compound & case & theory & remark & Co 2p3/2 core-level binding energy relative to E$_F$ (calibrated against one experimental peak) [eV] \\
\hline
clean Si-Co-Si trilayer-terminated CoSi$_2$(111) & surface Co atom (bonded to 7 Si, and to Zr of the adsorbate; 0.4 Å below the adsorbate-free surface's top heavy atom) beside intact adsorbed ZrCl4, coverage 0.91 per nm² & r²SCAN ΔSCF on r²SCAN+rVV10 geometries & its lab check passed, but had no case like this; its calibration, in a metal, may not carry over; at best metastable, as a reacted form is lower & 778.71 \\